First-principles data

## Ag6In2SnSb (silver indium tin antimonide) [P-6m2, #187]
GAM results
V/N: 24.4 Å³/atom

## intermetallic NiMo5 [Cmmm, #65]
r²SCAN results
calculated bandgap: 0.00 eV